Computed values

(001) HfTiBi surface (space group Pnma), 9.1 Å film / r2SCAN / surface energy: 1.27 J/m2
(010) Fe9Ge surface (space group C2/m), 6.0 Å film / r2SCAN / surface energy: 2.30 J/m2
EuH2 (europium(II) hydride) (space group Pnma), (001)-oriented surface, 3.5 Å film / PBEsol / surface energy: 0.84 J/m2
Ta2NbSi2 (space group P4/mbm), (100) surface, 10.0 Å film / MS-B86bl (remark: doubtful: it includes the strain energy of another functional's geometry) / surface energy: 2.52 J/m2
Au5Cu4Ge (space group P4/mmm), (110) surface, 4.4 Å film / HSE06 (remark: doubtful: it includes the strain energy of another functional's geometry) / surface energy: 0.94 J/m2
(110) MnFeGa surface (space group I4mm), 9.2 Å film / r2SCAN (remark: doubtful) / surface energy: 1.48 J/m2
InGaZnO4 (IGZO) (space group R3m), (11-20)-oriented surface, 5.0 Å film / PBEsol (remark: doubtful: the cells may differ in a second way, such as a distortion that only some of them made, so their differences needn't come from the stated change) / surface energy: 1.23 J/m2
MnAlGe (manganese aluminum germanide) (space group Pnma), (100)-oriented surface, 12.4 Å film / mBEEF (remark: doubtful: it includes the strain energy of another functional's geometry) / surface energy: 1.94 J/m2